First-principles data

Compound & System & Method & Remark & Average length of the stretching bonds [Å] & Cartesian force constant of the bonded pair projected onto the bond axis [eV/Å²] \\
\hline
otherwise H-covered Si(001)-2×1 & band of the symmetric C-H stretch of CH3 bonded to Ge (one mode per cell) at the reacting site after the step SiH3CH3(g) → SiH3* + CH3* (at neighbouring atoms of two dimers in one row (bare Ge and bare Ge)), 2.4 nm² cell & r2SCAN+rVV10 & the product may have lower forms & 1.091 & 31.0 \\
α-cristobalite SiO2(101) with 4.9 single silanols per nm² & band of the antisymmetric In-C stretch of CH3 bonded to In (one mode per cell) at the reacting site after the step O-H* + InMe3 → O-InMe2* + CH4, 1.6 nm² cell & r2SCAN+rVV10 & the product may have lower forms & 2.139 & 10.4 \\
β-Si3N4(0001) with 6.0 NH2 and 6.0 NH per nm² & band of the Mo-F stretch of F bonded to Mo (2 modes per cell) at the reacting site after the step N-MoF5* + N2H4 → N-MoF4(NHNH2)* + HF (earlier: MoF6 binds at N-H and loses F as HF; one surface proton had also moved), 1.5 nm² cell & r2SCAN+rVV10 & the product may have lower forms & 1.946 & 13.7 \\